- cubic SrCaPtAu intermetallic [No. 216]: TM (remark: doubtful: it includes the strain energy of another functional's geometry) formation energy -0.59 eV/atom
- Rb6AlSb3 [P21/m], Ga substituting for Al, 1 in 4: SOGGA11 calculated widest gap near the Fermi level 0.816 eV, calculated gap between filled and empty levels 0.816 eV
- hexagonal calcium copper arsenide (CaCuAs) [No. 189], (101̄0) face, 17.5 Å film: r2SCAN+D4 (remark: doubtful: it includes the strain energy of another functional's geometry) surface energy 1.12 J/m2
- rhombohedral Ca₄Ag₂Ga intermetallic [No. 166], (101̄1) face, 4.4 Å film: DFT-r2SCAN mean distance to the nearest neighbour 2.959 Å, distance between the film's outermost nuclei 3.487 Å, shortest distance between two atoms 2.927 Å
- hexagonal titanium aluminum antimonide (Ti₁₀Al₃Sb₃) [No. 189], Cd-for-Sb substitution (CdSb), 1 in 6: DFT-PBEsol density of states within about 0.4 eV of the Fermi level 0.910 states/eV per atom
- powellite (MoCaO₄), Lu-for-Mo substitution (LuMo), 1 in 8: DD-RSH-CAM calculated gap between filled and empty levels 2.009 eV, net spin moment of the cell 3 μB, largest spin moment on one atom 0.668 μB
- trigonal mercury zinc sulfide (HgZn₃S₄) [No. 156]: DFT-PBEsol formation energy -0.65 eV/atom
- tetragonal barium lanthanum copper oxide (BaLaCuO₄) [No. 107]: HISS density of states within about 0.4 eV of the Fermi level 0.194 states/eV per atom
- BaCo2Ga9 [P6/mmm], neutral N interstitial, 24-atom cell: DFT-PBEsol density of states within about 0.4 eV of the Fermi level 0.271 states/eV per atom
- tetragonal YRhAu₂ intermetallic [No. 139]: PET-OMat-S (machine-learned potential) shear modulus (Hill average) 48.51 GPa, Young's modulus (Hill average) 129.5 GPa, elastic constant C11 171.7 GPa, elastic constant C12 124.7 GPa, elastic constant C13 101.0 GPa, elastic constant C33 182.4 GPa
- RuTlF6 [R-3], Ti substituting for Ru, 1 in 4: DFT-HSE06 calculated widest gap near the Fermi level 1.461 eV, calculated gap between filled and empty levels 0.000 eV, net spin moment of the cell 8 μB, largest spin moment on one atom 1.882 μB
- CaLaCuTe3 [Cmcm], neutral Cu-on-Te antisite (6-fold site), 36-atom cell, from the pure elements: AM05 (remark: doubtful: it includes the strain energy of another functional's geometry) formation energy 4.16 eV
- Ta4SnC2As [P-6m2]: PET-MAD-S 1.6 (machine-learned potential) bulk modulus 169 GPa
- MgSc4Zr [P4/mmm]: rev-vdW-DF2 density of states within about 0.4 eV of the Fermi level 1.479 states/eV per atom
- monoclinic Al₃Ga₅As₇Sb [No. 6], Sn-for-Al substitution (SnAl) (site 1 of 3), 1 in 6: DFT-HSE06 (remark: doubtful) calculated widest gap near the Fermi level 0.585 eV
- tetragonal MoRh₄Pt₄ intermetallic [No. 139], (100) face, 16.3 Å film: DFT-r2SCAN calculated band gap 0.00 eV
- tetragonal Ga₂SnBi₂ intermetallic [No. 139]: DFT-r2SCAN density of states within about 0.4 eV of the Fermi level 0.503 states/eV per atom
- orthorhombic Zn₂SiGeAs₄ [No. 40]: SevenNet-l3i5 (machine-learned potential) shear modulus (Hill average) 20.20 GPa, Young's modulus (Hill average) 54.28 GPa, highest zone-centre vibration of the computed cell 363.4 cm⁻¹, energy of mixing from ZnGeAs2 and ZnSiAs2 in the Ama2 structure -11.34 meV/atom, Poisson's ratio (Hill average) 0.344, longitudinal speed of sound in a polycrystal 4.215 km/s
- trigonal ZrHf₃Se₃Te₅ [No. 156]: rev-vdW-DF2 density of states within about 0.4 eV of the Fermi level 0.201 states/eV per atom
- cubic beryllium mercury telluride (Be₃HgTe₄) [No. 215]: DFT-r2SCAN hole mass (harmonic mean over directions) 0.276 m_e, shear modulus (Hill average) 29.14 GPa, Young's modulus (Hill average) 74.11 GPa, elastic constant C11 82.92 GPa, elastic constant C12 39.62 GPa, elastic constant C44 35.56 GPa
- rhombohedral Ag₄Cu₃ intermetallic [No. 166], neutral Ag monovacancy (VAg) (next to 9 Ag and 3 Cu), 28-atom cell: DFT-PBEsol density of states within about 0.4 eV of the Fermi level 0.284 states/eV per atom
- orthorhombic Cu₂GeSe₃, Cd-for-Ge substitution (CdGe), 1 in 5: DFT-HSE06 density of states within about 0.4 eV of the Fermi level 0.233 states/eV per atom
- Pb2CuO2F2 [Fmmm]: DFT-HSE06 density of states within about 0.4 eV of the Fermi level 0.096 states/eV per atom
- trigonal ScHf₃Zn₈ intermetallic [No. 156], neutral interstitial C (Cᵢ), 36-atom cell, from the pure elements: MACE-MPA-0 (machine-learned potential) formation energy 0.94 eV
- tetragonal silver silicide (Ag₄Si) [No. 114]: DFT-PBEsol formation energy 0.05 eV/atom
- rhombohedral indium gallium nitride (In₆GaN₇) [No. 148], Hg-for-In substitution (HgIn), 1 in 12: r2SCAN+SOC (remark: doubtful: it includes the strain energy of another functional's geometry) substitution energy 3.22 eV
- trigonal tin platinum selenide (SnPt₂Se₆) [No. 162]: HSE06+D3(BJ) calculated band gap 1.13 eV
- In2Al2BAs4P [Cm]: PET-OMat-S+D3(BJ) (machine-learned potential) bulk modulus 72 GPa
- rhombohedral Pt₂NiAg intermetallic [No. 166]: DFT-HSE06 magnetic moment 0.41 μB/atom
- monoclinic gold gallium telluride (AuGa₅Te₈) [No. 5], Br-for-Te substitution (BrTe) (site 2 of 4), 1 in 16: DFT-HSE06 calculated widest gap near the Fermi level 0.572 eV, calculated gap between filled and empty levels 0.000 eV
- monoclinic sodium indium sulfide (Na₅InS₄) [No. 11], (100) face, 13.4 Å film: DFT-PBEsol ionization potential 4.24 eV
- Sr2P [R-3m], (10-11) surface, 11.2 Å film: DFT-r2SCAN mean distance to the nearest neighbour 2.953 Å, distance between the film's outermost nuclei 8.750 Å, shortest distance between two atoms 2.888 Å